Calculated properties

| crystal | system | theory | remark | result |
|---|---|---|---|---|
| isolated Si⁰–Bi⁰ atom pair | lowest electronic state found, classical scattering by the repulsive part of the potential, by centre-of-mass energy | scalar-relativistic CCSD(T) | not checked against measurements | momentum transfer cross-section σmt at a collision energy of 100 eV 4.38 Å²; momentum transfer cross-section σmt at a collision energy of 300 eV 2.67 Å²; momentum transfer cross-section σmt at a collision energy of 1000 eV 1.42 Å² |
| clean W(110) | MoCl5 adsorbed on a full inhibitor layer of p-toluidine (bound by toluidine → C7H8N* + ½ H2; 2.0 per nm²), less one molecule per cell,, 1.48 nm² cell | r²SCAN+rVV10 | - | minimum Mo(molecule)–W(surface) distance 2.75 Å; vertical distance of the precursor's Mo above the undisturbed layer's highest heavy atom -0.1 Å; net molecular charge in the adsorbed state (Bader partitioning) -2.08 e |
| wurtzite AlN containing 25 at.% boron relative to total cations | stress-free, one quasi-random Al36B12N48 cell, uniform polarization reversal through the layered hexagonal structure | HSE06 on r²SCAN+rVV10 geometries | not checked against measurements | polarization switching barrier 303.4 meV per formula unit |
| gaseous SiOBr2 | name: dibromooxosilicon | ωB97M-V without VV10//ωB97X-D3(BJ) | not checked against measurements | rotationally averaged electronic polarisability in the static limit 10.2 Å³ |